## clean (100)-oriented MgO surface, C atom (bonded to H and 2 C; one of 5 alike) of intact adsorbed aniline, adsorbate coverage of 0.71 per nm²
HSE06 ΔSCF on r²SCAN+rVV10 geometries results
remark: not checked against measurements
core-level C 1s binding-energy shift (relative to C bonded to H and 2 C in gaseous aniline, 1.39 and 1.40 Å from its heavy neighbours): -0.24 eV

## Zr$_5$Te$_4$ (space group I4/m), r2SCAN-relaxed structure
r²SCAN + Boltzmann transport with a constant mean free path results
remark: this method missed its lab check; a component's sign depends on the scattering that is assumed; the bands' parts of the mean Hall coefficient nearly cancel, so unequal scattering could change even its sign
ordinary low-field Hall coefficient R$_H$ for B ∥ a at 295 K (negative for electrons): -0.287 ×10⁻¹⁰ m³/C
low-field ordinary Hall coefficient R$_H$ at 295 K for B ∥ c: 4.71 ×10⁻¹⁰ m³/C
orientationally averaged weak-field ordinary Hall coefficient at 295 K: 1.38 ×10⁻¹⁰ m³/C

## As dangling bond (back-bonds to one As, one Ga and one In) near Al$_2$O$_3$ on In$_{0.5}$Ga$_{0.5}$As(001) with an As-terminated surface, 1.3 Å deep in In$_{0.5}$Ga$_{0.5}$As, measured from interface 2, its As-terminated (001) bottom face adjoining Al$_2$O$_3$
TASK results
remark: one site in one model; shallow levels aren't counted
charge state stable throughout the band gap of In$_{0.5}$Ga$_{0.5}$As: -1 e

## a-InGaZnO$_4$ obtained at a quenching rate of 270 K ps⁻¹, In atom (bonded to 5 O at 2.02 to 2.31 Å), melt-quench model no. 5, without defects
DFT (r2SCAN) results
remark: such values missed their lab check, which had only other elements; a learned potential made the glass
quadrupole coupling constant C_Q of ¹¹⁵In: 281 MHz
quadrupolar asymmetry parameter η$_Q$: 0.88